DFT results

Calculations on AgF2 (Pbcn, no. 60) (300 K) with r2SCAN+rVV10 yield a frequency below which heat is carried (50%) of 41 cm-1 and a frequency below which heat is carried (90%) of 143 cm-1. Calculations on GaBaGeH (P3m1, no. 156) with r2SCAN yield a mean on site force constant (Ba) of 77 N/m, a mean on site force constant (Ga) of 124 N/m, a mean on site force constant (Ge) of 109 N/m and a mean on site force constant (H) of 61 N/m. Calculations on Mg4Te3Se (R3m) with r2SCAN and r2SCAN+rVV10 yield a refractive indices for light polarised (across c) of 2.199 and a refractive indices for light polarised (along c) of 2.197. Calculations on Al2CuAgO4 (P-6m2, no. 187) with r2SCAN yield a static permittivity of 9.6. Calculations on kesterite ZnAg2GeS4 (I-4, no. 82) with r2SCAN yield a compliances at 0 K (S11 + S12) of 17.4 1/TPa, a compliances at 0 K (S13) of -13.1 1/TPa and a compliances at 0 K (S33) of 33.0 1/TPa. Calculations on GaSbO4 (P21/c, no. 14) with r2SCAN yield a rms displacement at 298 K (Ga, a) of 0.061 Å, a rms displacement at 298 K (Ga, b) of 0.067 Å, a rms displacement at 298 K (Ga, c) of 0.063 Å, a rms displacement at 298 K (Sb, a) of 0.051 Å, a rms displacement at 298 K (Sb, b) of 0.051 Å and a rms displacement at 298 K (Sb, c) of 0.049 Å. With r2SCAN, we obtain for MoBi14O24 (P1, no. 1) a highest polar longitudinal frequency of 899 cm-1. Calculations on PtGeTe (P213) (at 300 K) with r2SCAN yield a frequency below which heat is carried (50%) of 57 cm-1 and a frequency below which heat is carried (90%) of 99 cm-1.